Simulation summary

Formula; Case; Theory; Remark; E_ads before reaction (negative = bound) [eV]; Reaction energy after desorption of the gaseous product, relative to the separated reactants [eV]; Reaction energy from separated reactants to separated products, best site found [eV]; Reaction energy from separated reactants to adsorbed products, before desorption [eV]; ΔE_des of the gaseous product [eV]
α-cristobalite SiO₂(101) with 4.9 Q3 silanols (single Si-OH) per nm²; reaction O-H* + TaCl5 → O-TaCl4* + HCl (first ligand exchange), slab model with a 1.63 nm² lateral cell; r2SCAN+rVV10; not checked against measurements; -1.15; -0.53; -0.64; -1.05; 0.52